compound; space group; case; theory; remark; result
a-Ta2O5 with OH coverage of 4.7 nm⁻²; -; "surface O atom (bonded to 2 Ta, and to Ti of the adsorbate; 3.2 Å below the adsorbate-free surface's top heavy atom) beside the adsorbed product of the step O-H* + O-Ti(NMe2)3* → (O)2Ti(NMe2)2* + HNMe2 (earlier: Ti(NMe2)4 binds at O-H and loses NMe2 as HNMe2), adsorbed at a surface density of 0.79 × 10¹⁴ per cm²"; HSE06 ΔSCF on r2SCAN+rVV10 geometries; "its lab check passed, but had no case like this; one small patch, and a learned potential made the glass; the surface is metastable, as it has a lower form; the product may have lower forms"; "core-level O 1s binding energy (from the vacuum level of the adsorbate-free surface, calibrated to one measured line) 535.23 eV; core-level O 1s binding-energy shift (relative to the substrate's own line) -0.08 eV"
pristine TiN(100); -; Cl atom (bonded to W) of intact adsorbed WOCl4, adsorbed at a surface density of 0.86 × 10¹⁴ per cm²; r2SCAN on r2SCAN+rVV10 geometries; a charge-transfer final state, so the main line may lie higher; "Bader charge of Cl (with the core hole, counting its charge) 0.03 e; adsorbate's gain of Bader electrons with the core hole (which overstates the charge transfer) 0.82"
one Cr atom on free-standing pristine monolayer 1T-PtS2; -; -; rev-vdW-DF2 on r2SCAN+rVV10 geometries; "the same calculation in r2SCAN+rVV10 missed its lab check; at its deepest site the atom has taken the place of one Pt, which it pushed off"; binding energy (at its deepest site, against the free atom, positive if bound) 3.02 eV
reaction [TaO(C3H2O4)(OH)2(H2O)]⁻ + C3H4O4 ⇌ [Ta(C3H2O4)(C3H3O4)(OH)3]⁻ + H2O in aqueous solution; -; ligand, in any protonation state: malonate; ωB97M-V/SMD//B3LYP-D4 with no outer waters; not checked against measurements, and ωB97M-V/SMD's mean absolute error on binding constants is 9.3 log units; "log10 of the equilibrium constant at 25 °C 3.7; standard Gibbs energy of reaction at 25 °C -21.2 kJ/mol"
V_O + Cl near the interface of a-HfO2 on a-SiO2; -; in the amorphous HfO2, 0.3 Å away from interface 1; TASK; "one site in one model; the same calculation in HSE06 missed its lab check"; transition level above valence band of amorphous HfO2 (+1/-1) 3.43 eV
free-standing La2O3 (11-20) thin film of 7 cation layers (hexagonal, P-3m1); -; indices based on a 3.9 × 3.9 × 6.1 Å unit cell, bare surfaces; r2SCAN+rVV10; not checked against measurements; "effective coordination number in cation layer 1 (counted from the surface, mean of both faces) 4.1; effective coordination number in cation layer 2 (counted from the surface, mean of both faces) 6.4; effective coordination number in cation layer 3 (counted from the surface, mean of both faces) 6.1; effective coordination number in cation layer 4 (counted from the surface, mean of both faces) 5.7"
a-SiO2 (1 OH : 6 Si) with a single Co interstitial; -; E_F = E_g/2 above the VBM; HSE06 on r2SCAN geometries; "not checked against measurements; the glass is a bond-switching model"; most stable charge state 1 e
restructured form of amorphous HfO2 with F; -; recoil ejection of HfF from the surface, kick along the outward surface normal applied to HfF as a unit, bridging ligands included, 4 Hf-O, 2 Hf-F and 1 F-Hf surface bonds, Hf 3.49 Å beneath the topmost atom, 1.19 nm² supercell, T = 0 K; r2SCAN molecular dynamics; "not checked against measurements; may be off, as the trajectory didn't conserve energy well; it probably has to squeeze past another atom; a weaker kick sends it skimming sideways, and might free it in the end; a learned potential made the glass; the threshold for a recoil of one of its atoms alone could be quite different"; threshold recoil energy (at which the Hf leaves as HfF3O) 25.2 eV
sixfold-coordinated site on the α-AlF3 (01-12) surface; -; reaction Al* + 3 F* + HCOOH(g) → Al vacancy + AlF2(HCOO)(g) + HF(g) at a top Al atom (originally bonded to 6 F), A = 1.92 nm² per surface cell; RPBE//r2SCAN+rVV10; r2SCAN+rVV10 missed its lab check on which materials etch; overall reaction energy per atom removed 3.15 eV
ZB BeO containing 4.17% magnesium (cation basis); -; fully relaxed, single Be46Mg2O48 SQS; r2SCAN+rVV10; -; volume per cation site 13.98 Å³
acac⁻ loss channel Pt(OH)(acac) + e⁻ → Pt(OH) + acac⁻ for the isolated molecule; -; acac: acetylacetonato; ωB97M-V//ωB97X-D3(BJ); not checked against measurements; thermochemical threshold energy at 0 K 0.70 eV
monoclinic ZrO2; P21/c; F on O's site next to Y on Zr's site, in its lowest form at each charge; HSE; "the supercell may bias an open shell's anisotropy; unreliable, as a carrier is only weakly bound; not checked against measurements"; "transition level above the valence band top at a hydrostatic volume change of -1.5% (0/-1) 5.258 eV; transition level above the valence band top at a hydrostatic volume change of +1.5% (0/-1) 5.186 eV; transition level above the valence band top at -2% biaxial strain in the (001) plane (0/-1) 5.361 eV; transition level above the valence band top at +2% biaxial strain in the (001) plane (0/-1) 5.117 eV; transition level above the valence band top at -1% strain under uniaxial stress along [100] (0/-1) 5.264 eV; transition level above the valence band top at +1% strain under uniaxial stress along [100] (0/-1) 5.163 eV"
LiNbO3-type lithium tantalate; -; Re incorporated on the Ta sublattice (ReTa); G0W0 from r2SCAN + r2SCAN relaxation energies; "spin-orbit coupling matters here, and is left out; less sure for a partly filled d or f shell; the host's gap is unsure; not converged with the cell's size; not checked against measurements"; transition level above valence band (+2/+1) 2.93 eV
amorphous SiO2 with one OH group to six Si (modelled as Si36O75H6); -; reaction Si-O + H2S → Si-SH + H-O of one molecule with one Si-O bond, at one 1.63 Å bond picked for a low transition state, with the attacked Si bonded to 4 O, and the leaving O to 2 Si at an angle of 136° to the bond; r2SCAN+rVV10; "not checked against measurements; the glass is a bond-switching model"; energy of the molecule beside the bond before it reacts (relative to the free gas and the empty glass) -0.42 eV
cubic yttrium oxide; #206; Hf-Al pair (HfY–AlY), charge 0, spin 1/2, on the Y site with 6 O at a mean 2.28 Å and the Y site with 6 O at a mean 2.28 Å, about C1 symmetry, nucleus: Y with 6 O at 2.30 to 2.36 Å, 3.77 Å from the atom with the most spin; PBEsol on HSE06 geometries; "hardly checked against measurements for such a metal; the orbital term is left out, and may be large; the isotropic part lacks core polarization"; "isotropic ⁸⁹Y hyperfine coupling a -34.9 MHz; axial ⁸⁹Y hyperfine coupling b (A∥ = a + 2b) -2.93 MHz"
TaP (tantalum phosphide); #109; freestanding 0.57 nm (001) film, thickness: 4 atomic layers, termination: asymmetric (Ta on top), adsorbate: N (ordered, top side only), coverage: 9 atoms/nm²; PBEsol on rescaled r2SCAN geometries; not checked against measurements; adsorption energy per N atom (against ½ N2, negative if bound, without zero-point energy) -1.21 eV
OH-terminated α-cristobalite SiO2(101) with 4.9 single Si-OH groups per nm²; -; "band of the Al-C stretch of CH3 bonded to Al (mixed with the antisymmetric Al-O stretch of O bonded to two Al and C; one mode per cell) at the reacting site after the step O-SiMe3* + [AlMe2(OiPr)]2 → O-Al2Me3(OiPr)2* + SiMe4 (earlier: SiMe3(NMe2) binds at O-H and loses NMe2 as HNMe2), A_cell = 1.6 nm²"; r2SCAN+rVV10; "the product may have lower forms; less sure, as it couples to atoms that were held"; share of the named motion in the band 33 %
amorphous InGaZnO_x (In/Ga/Zn molar ratio 5/1/3); -; O atom (neighbours Ga at 1.90 Å (which has 4 O), Zn at 1.91 Å (4 O), In at 2.13 Å (6 O), Ga at 2.25 Å (5 O)), pristine, quenched model 6, 1 eV broadening, energies calibrated against the measured ZnO peak; r2SCAN with half a core hole; "not checked against measurements; a learned potential made the glass"; "peak cross-section of the O K-edge absorption (1st of 3 peaks) 0.86 Mb; peak cross-section of the O K-edge absorption (2nd of 3 peaks) 1.39 Mb; peak cross-section of the O K-edge absorption (3rd of 3 peaks) 0.37 Mb"
inverse spinel zinc orthostannate; #91; Pd incorporated on the Sn sublattice (PdSn), at the chemical-potential limit giving the lowest formation energy, Δμ(Pd) = -0.08 eV, Δμ(Sn) = -3.41 eV (elemental references); r2SCAN with HSE06 band edges; not checked against measurements; "formation energy with Fermi level at valence band top (charge +2) 0.34 eV; formation energy with Fermi level at valence band top (charge +1) -0.34 eV; formation energy with Fermi level at valence band top (charge 0) 0.54 eV; formation energy with Fermi level at valence band top (charge -1) 3.64 eV; formation energy with Fermi level in mid gap 0.54 eV"
the reaction CH3NC* → CH2NC* + H* on Al/Ru-terminated RuAl(110); -; -; optB88-vdW//rev-vdW-DF2; not checked against measurements; reaction energy (each species adsorbed separately) 0.31 eV
ordered Hf0.5Zr0.5O2; #4; Er incorporated on the Hf sublattice (ErHf), alloy with ordered site occupancies; r²SCAN; -; "unpaired electrons outside 4f shells (charge +1) 0.0; unpaired electrons outside 4f shells (charge 0) 1; unpaired electrons outside 4f shells (charge -1) 0.0"
initially unpassivated NbN(100) with hydrogen adsorbed to an areal density of 1.3 atoms/nm²; -; removal of one surface atom as NbH(g), A = 0.78 nm² per surface cell; rev-vdW-DF2//r2SCAN+rVV10; "not checked against measurements; an upper bound"; removal energy (at the easiest site found, with any ligands taken from the surface) 8.86 eV
germanium vacancy close to the Ge(001)/GeO2 interface; -; 5.1 Å into the Ge from interface 1, at a site bonded to 4 Ge; HSE; one site in one model; "net spin moment (charge state -1) 1 μB; shortest distance across the vacancy, Ge-Ge (charge state -1) 3.32 Å; largest Hirshfeld spin of one atom, on Ge (charge state -1) 0.14 μB"
interstitial B at the Σ9 (221)[1-10] symmetric tilt grain boundary in fluorite CoSi2; -; solute coverage of 0.79 nm⁻²; PBEsol + Landauer transport; "the same calculation in r2SCAN missed its lab check on pure metals' clean boundaries; the solute hardly binds there; the solute's site lies off the boundary plane; may not be converged"; "specific resistance added to the clean boundary's 0.050 fΩ m²; specific resistance 1.95 fΩ m²"